Computed values

optB88-vdW//r2SCAN+rVV10 run on dried amorphous SiO2, with strained, exposed Si and 1.4 free OH per nm², reaction BCl3 → BCl2* + Cl*, 1.45 nm² cell (remark: not checked against measurements; one patch of a glass that a learned potential made; the slab has a lower form) finished: ΔE_r for forming the adsorbed products from the non-interacting reactants = -1.85 eV
r2SCAN+rVV10//rev-vdW-DF2 run on decomposition of SiClF* into SiCl* and F* over Si/Ti-terminated TiSi2(131) in the C54 phase (lattice constants ordered a < b < c) (remark: not checked against measurements) finished: ΔE_rxn (species adsorbed separately) = -0.20 eV
r2SCAN+rVV10//rev-vdW-DF2 run on (101) rhodium silicide surface (space group Pnma), outer planes as cut: Si/Si/Si/Rh2 at depths of 0.0/1.1/1.6/1.8 Å, axes: 5.6 × 3.1 × 6.4 Å (remark: not checked against measurements) finished: surface energy (at mid-range chemical potentials) = 2.6 J m-2
PBEsol ΔSCF on r2SCAN geometries run on diamond (carbon), Al–N defect pair (Al_C–N_C), charge 0, atom: N with 3 C at 1.51 Å and 1 Al at 1.76 Å, part of the defect (remark: such values missed their lab check) finished: N 1s XPS chemical shift vs. N on the C site (q = +1) = -2.31 eV